First-principles data

formula, system, functional, remark, lg(D / cm² s⁻¹) at 100 °C for q = +1, lg(D / cm² s⁻¹) at 200 °C for q = +1, lg(D / cm² s⁻¹) at 300 °C for q = +1, lg(D / cm² s⁻¹) at 400 °C for q = +1
interstitial H in amorphous In-Ga-Zn oxide (In:Ga:Zn = 10:1:1), 177-atom sample no. 5, HISS + transition-state theory with r2SCAN prefactors, "a learned potential made the glass; the activation energy is too high, to judge by measurements", -22.0, -17.5, -14.5, -12.5
hydrogen interstitial defect in amorphous In-Sn-Zn oxide of metal composition In:Sn:Zn = 3:1:2, "structure 3, 145 atoms per cell", DD-PBE0 + transition-state theory with r2SCAN prefactors, "a learned potential made the glass; the activation energy is too high, to judge by measurements on In-Ga-Zn oxides", -16.5, -13.2, -11.2, -9.7